## (11-20)-oriented ScAl3N4 surface [P3m1, No. 156], 8.0 Å thick layer
DFT-r2SCAN results
surface energy: 1.87 J/m2

## (1 1 1)-oriented L12 PdCu3 surface, 6.4 Å thick layer
PW91 results
remark: doubtful: it includes the strain energy of another functional's geometry
surface energy: 1.55 J/m2

## (1 0 0)-oriented Y2AlSnGe2 surface [C2/m, No. 12], 5.2 Å thick layer
DFT-PBE results
surface energy: 1.02 J/m2

## (1 0 0)-oriented NbWSi4 surface [C2/m, No. 12], 12.0 Å thick layer
PET-MAD-S 1.6 (machine-learned potential) results
surface energy: 2.03 J/m2

## (0 0 1)-oriented theta-Al2O3 surface, 21.9 Å thick layer
PBE+D3 results
remark: doubtful: it includes the strain energy of another functional's geometry
surface energy: 1.74 J/m2
lab value: Al2O3 (phase not stated): mean surface energy 0.905 J/m² (polycrystal)

## (11-20)-oriented NbVC surface [P3m1, No. 156], 7.5 Å thick layer
DFT-PBEsol results
surface energy: 3.34 J/m2

## α-PbO2-type SnO2 [Pbcn], (001) surface, 7.9 Å film
MACE-MPA-0 (machine-learned potential) results
surface energy: 1.40 J/m2

## (0 1 0)-oriented Ta2O5 surface [Cmmm, No. 65], 13.0 Å thick layer
DFT-PBEsol results
surface energy: 0.75 J/m2

## (0 1 0)-oriented Pt2GeSi surface [P21/m, No. 11], 5.5 Å thick layer
DFT (LDA) results
remark: doubtful: it includes the strain energy of another functional's geometry
surface energy: 1.57 J/m2

## (1 1 0)-oriented rock-salt MgO surface, 14.9 Å thick layer
DFT-PBEsol results
remark: doubtful: it includes the strain energy of another functional's geometry
surface energy: 2.36 J/m2
lab value: MgO (Fm-3m): mean surface energy 1.2 J/m² (298 K)

## (1 1 1)-oriented Mg3P2 surface [Pn-3m, No. 224], 7.0 Å thick layer
DFT-PBE results
surface energy: 0.41 J/m2

## (10-10)-oriented TiNbRu4Al2 surface [R-3m, No. 166], 5.0 Å thick layer
DFT-r2SCAN results
remark: doubtful: it includes the strain energy of another functional's geometry
surface energy: 2.97 J/m2

## (0 1 0)-oriented Sc3Al2N5 surface [Immm, No. 71], 4.4 Å thick layer
DFT-PBE results
surface energy: 1.00 J/m2

## (11-20)-oriented B2NP surface [R3m, No. 160], 5.8 Å thick layer
PET-OMat-S (machine-learned potential) results
surface energy: -0.04 J/m2

## (0 1 0)-oriented Hf2V2CN3 surface [C2/m, No. 12], 4.6 Å thick layer
DFT-PBEsol results
surface energy: 2.89 J/m2

## (0 0 1)-oriented C54-TiSi2 surface, 4.3 Å thick layer
SevenNet-0 (machine-learned potential) results
surface energy: 1.38 J/m2

## (10-10)-oriented hcp Ni surface, 6.4 Å thick layer
r2SCAN+rVV10 results
remark: doubtful: it includes the strain energy of another functional's geometry
surface energy: 2.47 J/m2
lab value: Ni (Fm-3m): mean surface energy 2.28 J/m² (crystal-vapor)

## (11-20)-oriented AlCu surface [P-6m2, No. 187], 8.4 Å thick layer
PET-MAD-S 1.6 (machine-learned potential) results
surface energy: 1.34 J/m2

## (0 0 1)-oriented MoPt2-type VNi2 surface, 11.1 Å thick layer
MEAM (force field) results
surface energy: 2.44 J/m2

## rock-salt NbC [Fm-3m], (110) surface, 9.4 Å film
DFT-r2SCAN results
surface energy: 3.15 J/m2
lab value: NbC (Fm-3m): mean surface energy 2.35 J/m²

## (1 0 0)-oriented Cd3F2Br4 surface [I4/mmm, No. 139], 16.2 Å thick layer
PBE+D4 results
remark: doubtful: it includes the strain energy of another functional's geometry
surface energy: 0.18 J/m2

## (1 1 1)-oriented cubic Ag2O surface, 10.9 Å thick layer
DFT-PBEsol results
surface energy: 0.59 J/m2

## (11-20)-oriented SnCdSeTe surface [R3m, No. 160], 6.5 Å thick layer
PET-MAD-S 1.6 (machine-learned potential) results
surface energy: 0.18 J/m2

## (0 1 0)-oriented GeSiO4 surface [Cmmm, No. 65], 15.3 Å thick layer
rigid-ion Morse (force field) results
surface energy: 1.89 J/m2

## (1 0 0)-oriented In2GaAs3 surface [I-4m2, No. 119], 8.3 Å thick layer
PET-MAD-S 1.6 (machine-learned potential) results
surface energy: 0.58 J/m2

## MgZnO2 [Cmmm], (100) surface, 11.6 Å film
DFT-r2SCAN results
surface energy: 3.19 J/m2

## (0 0 1)-oriented beta-MnB surface, 6.1 Å thick layer
DFT-r2SCAN results
remark: doubtful: it includes the strain energy of another functional's geometry
surface energy: 3.45 J/m2

## (0 1 0)-oriented Si2COS surface [Cc, No. 9], 9.3 Å thick layer
DFT-PBE results
remark: doubtful: it includes the strain energy of another functional's geometry
surface energy: 1.07 J/m2

## (0 1 0)-oriented RbInBr4 surface [P21/c, No. 14], 3.6 Å thick layer
PET-MAD-S 1.6+D3(BJ) (machine-learned potential) results
surface energy: 0.25 J/m2

## (1 1 0)-oriented TaAs surface [I41md, No. 109], 4.9 Å thick layer
DFT-PBEsol results
surface energy: 1.76 J/m2

## (1 0 0)-oriented TaMoGe2Si2 surface [C2/m, No. 12], 12.2 Å thick layer
DFT-PBE results
remark: doubtful: it includes the strain energy of another functional's geometry
surface energy: 1.70 J/m2

## (1 1 1)-oriented L12 Co3Pt surface, 8.3 Å thick layer
DFT-r2SCAN results
remark: doubtful: it includes the strain energy of another functional's geometry
surface energy: 2.00 J/m2